Simulation summary

Within rev-vdW-DF2, CH3O on the Ru(0001) surface at a 2,3-dimethyl-1,3-butadiene precoverage of 1.3 molecules nm⁻² (1.59 nm² cell, dmbd: 2,3-dimethylbutadiene) is found to have a shortest bond from adsorbate O to surface Ru of 2.18 Å, a C-H bond length within the adsorbate of 1.10 Å and a C-O bond length within the adsorbate of 1.42 Å.